| compound | space group | theory | remark | result |
|---|---|---|---|---|
| Ge2 N4 Sn1 | I-42d | PBEsol | doubtful | harmonic mean of the directional hole effective masses 2.008 m_0 |
| MgGeTiSnO6 | R3 | r²SCAN | - | V/N 11.8 A^3/atom |